Within r2SCAN+rVV10//rev-vdW-DF2, the conversion of surface-bound CoCl<sub>2</sub> and BH<sub>2</sub> into surface-bound CoCl and BH<sub>2</sub>Cl on Co(0001) (remark: this method puts whole depositions too far uphill) is found to have a ΔE of reaction with adsorbates at infinite separation of 0.08 eV.